strontium zinc tungstate in Fm-3m, No. 225 by r2SCAN → mean Bader charge (Sr) 1.66 e, mean Bader charge (Zn) 1.42 e, mean Bader charge (W) 3.12 e, mean Bader charge (O) -1.31 e